First-principles data

HSE06 hybrid DFT gives cubic Li3PoF [Pm-3m, no. 221] a mean atomic volume of 15.7 Å³/atom.

rev-vdW-DF2 predicts that Sn4Te3 [R-3m] has a mean atomic volume of 31.2 Å³/atom.